Simulation summary

Crystal	Symmetry	Case	Functional	Remark	Result
AuPtLaSi2	P4/nmm	-	PET-OMat-S (machine-learned potential)	without LO-TO splitting	highest Γ-point phonon frequency 344 cm^-1
MoSeTe	P63mc	sheet, 4 layers	CHGNet 0.3.0+D3(BJ) (machine-learned potential)	-	cleavage energy 0.65 J/m^2
Cu3Ag5	Pmm2	In dopant on an Ag site (next to 7 Ag and 6 Cu), 1-in-20 replacement	PBEsol	-	energy of substitution -0.28 eV
Pb3SSeTe	C2/m	-	HSE06	-	formation energy -0.53 eV atom⁻¹